First-principles data

C8H2N10O9 (#43) | HSE | computed energy gap: 3.84 eV
C14H19N7 (#2) | r2SCAN+rVV10 | computed energy gap: 4.45 eV
NaLiThBr6 (#163) | r2SCAN+rVV10 | computed energy gap: 4.40 eV
MgMnGe (#129) | r²SCAN | computed energy gap: 0.00 eV